Computed values

Formula, Space group, Case, Theory, Result
K3CmF8, I4/mmm, -, DFT-r2SCAN, 3p orbital population per K atom (occupied states) 6.0; occupied K 3p band centre relative to the VBM -9.40 eV; number of electrons in occupied 6d states per curium atom 1.2; mean energy of filled Cm 6d states referenced to the top of the valence band -2.75 eV; number of electrons in occupied 5f states per curium atom 6.5; mean energy of filled Cm 5f states referenced to the top of the valence band -2.05 eV
Tb2CoS2O14Te2, P-1, -, r2SCAN+U shifted to the HSE06 gap, RI (long-wavelength limit) 1.82; electronic dielectric constant 3.30; real refractive index (589 nm) 1.84; birefringence Δn at long wavelengths 0.083; birefringence at 589 nm 0.092; V_d 44
PdLi2Br5, Cmcm, -, r2SCAN+rVV10, interband ε_2 at 0.5 eV 0.75; interband ε_2 at 0.75 eV 1.0; interband ε_2 at 1 eV 0.93; interband ε_2 at 1.25 eV 1.4; interband ε_2 at 1.5 eV 3.4; interband ε_2 at 2 eV 6.8
InY4N3, P6_3/mmc, -, DFT-r2SCAN, 2p orbital population per N atom (occupied states) 4.2; occupied N 2p band centre relative to E_F -3.51 eV
Ga2AuPdBa, P4/nmm, -, DFT-r2SCAN, Bader volume averaged over Ba sites 25.2 Å3; Bader volume averaged over Pd sites 22.2 Å3; Bader volume averaged over Au sites 28.1 Å3; Bader volume averaged over Ga sites 17.3 Å3
Ru3NbTi2, P4/mmm, -, DFT-r2SCAN, EFG V_zz (Ti) -0.51 ×10²¹ V/m²; Ti-site field-gradient asymmetry parameter 0.00; unsigned quadrupole coupling constant (QCC) of Ti 3.04 MHz; highest pure quadrupole resonance frequency of titanium 0.651 MHz; EFG V_zz (Nb) 1.76 ×10²¹ V/m²; Nb-site field-gradient asymmetry parameter 0.00
Rh4La3Si2, C2/m, -, DFT-r2SCAN, calculated electronic band gap 0.00 eV
Ti2ZnMgO6, C2/c, -, DFT-r2SCAN, single-crystal elastic constant C11 189 GPa; single-crystal elastic constant C12 64.1 GPa; single-crystal elastic constant C13 84.8 GPa; single-crystal elastic constant C22 171 GPa; single-crystal elastic constant C23 98.8 GPa; single-crystal elastic constant C33 219 GPa
Fe2GdRaO5, P4/mmm, Mössbauer hyperfine parameters of 155Gd, DFT-r2SCAN, Gd isomer shift relative to the SmPd3 source 0.59 mm/s; gadolinium nuclear quadrupole coupling e²Qq 0.99 mm/s; EFG V_zz (Gd) 2.24 ×10²¹ V/m²; Gd-site field-gradient asymmetry parameter 0.22
Ga4Au5Ba2, Fmmm, -, DFT-r2SCAN, Ba 5d PDOS at E_F (states/eV/Ba atom) 0.63; Au 5d PDOS at E_F (states/eV/Au atom) 0.084; Ga 4s PDOS at E_F (states/eV/Ga atom) 0.072; Ga 4p PDOS at E_F (states/eV/Ga atom) 0.50
IrSrBa4, C2/c, -, DFT-r2SCAN, mean atomic volume 53.2 Å3/atom
SnGaMn4C2, P-6m2, -, DFT-r2SCAN, magnitude of m_s(C) with SOC 0.30 Bohr magnetons
Pd2Ca2Sr, P4/mbm, -, DFT-r2SCAN, mean Bader charge on strontium atoms 0.88 e; mean Bader charge on calcium atoms 1.29 e; mean Bader charge on palladium atoms -1.74 e
RhYF6, R-3, -, DFT-r2SCAN, n-type DOS effective mass 10 mₑ; effective density of states at the conduction band edge at 300 K 8.1e+20 cm⁻³; energy separation between the two lowest conduction bands 0.00 eV; effective mass of holes 18 mₑ; m_dh* 36 mₑ; effective valence band density of states (300 K) 5.5e+21 cm⁻³
SnIn4Se7, Pmn2_1, -, DFT-HSE06, "calculated smallest direct band-gap energy E_g,dir 2.34 eV; calculated SOC-corrected band gap 2.26 eV; calculated direct gap E_g,dir with spin-orbit coupling included 2.26 eV"
WHfScO6, P4_2nm, -, r2SCAN+U, mean Bader charge on scandium atoms 2.15 e; mean Bader charge on hafnium atoms 2.75 e; mean Bader charge on tungsten atoms 2.92 e; mean Bader charge on oxygen atoms -1.30 e
Ga4Mg2La3, C2/m, -, DFT-r2SCAN, interband ε_2 averaged over 800–2500 nm 28
Nb2Te4O13, P-1, -, DFT-r2SCAN, m_h* normal to the bc plane 5.4 mₑ; m_h* along [011] 17 mₑ
Y3Rh2Au, P4/mmm, -, DFT-r2SCAN, interband ε_2 at 3 eV 8.5; interband ε_2 at 5 eV 8.8
PtCr3P4, Pm, -, DFT-r2SCAN, net μ_spin (SOC) 3.71 μB per formula unit
NiNb2Se5, Cmcm, -, r2SCAN+rVV10, Bader volume averaged over Ni sites 12.2 Å3; Bader volume averaged over Nb sites 13.0 Å3; Bader volume averaged over Se sites 27.6 Å3
Sn4PtIr3La2, P-4m2, -, DFT-r2SCAN, mean Bader charge on lanthanum atoms 1.65 e; mean Bader charge on iridium atoms -1.41 e; mean Bader charge on platinum atoms -1.02 e; mean Bader charge on tin atoms 0.48 e
AlAgTe2, Pmn2_1, -, r2SCAN+rVV10, single-crystal elastic constant C44 21.7 GPa; single-crystal elastic constant C55 19.9 GPa; single-crystal elastic constant C66 9.3 GPa
AgHg2NpO6, P-1, -, DFT-r2SCAN, r²SCAN energy gap without spin-orbit interaction 0.28 eV